With r2SCAN+U, we obtain for Ruddlesden–Popper Sr3V2O7 (space group I4/mmm) a theoretical density of 5.24 g/cm^3 and a decomposition energy (negative if stable) of 3 meV atom⁻¹. Calculations on palmierite-type K2Sr(SO4)2 with HSE06 yield a computed VBM–CBM gap of 8.1 eV. Calculations on CaAlGeH (space group P3m1) with PBE yield a theoretical density of 3.26 g/cm^3, a decomposition energy (negative if stable) of 1 meV atom⁻¹ and a cohesive energy of 3.29 eV per atom. With BEEF-vdW, we obtain for CaReO3 (space group R-3c) a volume of 12 Å^3/atom.